Within EAM (force field), Ni4Ta3 [I4/mmm, #139] (-0.8% biaxial strain parallel to (110)) (remark: doubtful: it relaxed to a cell whose proportions differ from the given one's by over 8%) is found to have an energy difference ΔE with respect to the unstrained lattice of 1.570 meV per atom and a mean in-plane stress σ_∥ (positive = tensile) of -2.358 GPa.
Within rMS-RPBEl, cinnabar CdTe is found to have a theoretical bandgap of 0.2 eV. When CdTe (F-43m) is measured, the band gap is 1.44 eV (298 K).
GeH4 [P2_12_12_1, #19] was studied in hybrid DFT (HSE06), where its theoretical smallest valence-to-conduction band gap at the same k-point equals 7.223 eV.
Within DFT (r2SCAN), Ni2Pd2CoMn [P2/m, #10] is found to have a density of states N(E) averaged over approximately E_F ± 0.2 eV of 0.642 states/eV per atom, a spin polarisation of the electronic states near the Fermi level of -52.96 %, an arithmetic mean of the Voigt and Reuss shear moduli of 54.03 GPa, a modulus of elasticity (Hill average) of 146.6 GPa, a largest local spin magnetic moment μ_spin of 3.730 μ_B and a Poisson's ratio ν_H in the Hill approximation of 0.357.
RbLiSe [P4/nmm] (-1.2% uniaxial strain along [100]) was studied in PET-OMat-S+D3(BJ) (machine-learned potential), where its cell volume per atom equals 25 Å^3/atom.
Within WC, CdNaPS4 [I-4, #82] is found to have a theoretical bandgap of 2.7 eV.
RhPbNaH6 [F-43m, #216] was studied in PBEsol+DMFT, where its theoretical bandgap equals 1.7 eV.
La4SbTe3 [Cmmm, #65] (in the La4AsTe3 lattice) was studied in DFT-PBEsol, where its density of states N(E) averaged over approximately E_F ± 0.2 eV equals 0.533 states/eV per atom.
Within hybrid DFT (HSE06), Al5Pt2Nb [I4/mmm, #139] is found to have a compression modulus of 143 GPa.
Within TASK, PtZrS4 [P-1, #2] is found to have a m_e* of 1.26 m_e.
Within DFT-PBEsol, SnAg4Sc5 [P4/mmm, #123] is found to have a cell volume per atom of 20 Å^3/atom.
Within DFT (r2SCAN), PtPdY3La2 [P-1, #2] (+0.75% biaxial strain parallel to (001)) is found to have a theoretical bandgap of 0.0 eV.